Calculated properties

Calculations on an ultrathin sheet of CrTe₂ with revPBE yield a calculated E_g of 0.00 eV.

With PET-OMat-S (machine-learned potential), we obtain for GaAlN2 [P3m1] (-2.25% uniaxial strain along [0001]) (remark: without LO-TO splitting) a highest-frequency Γ mode without LO–TO splitting of 709 1/cm.

With PBEsol, we obtain for Cd₂NiH₄ [Cmmm] an average DOS within approximately ±0.4 eV of the Fermi level of 0.109 states/eV per atom.

Calculations on an ultrathin sheet of MoSSe (in-plane uniaxial ε = -0.8%, ⊥ shortest lattice translation) with HSE06@PBE (remark: doubtful) yield an E_vac − E_CBM of 3.89 eV.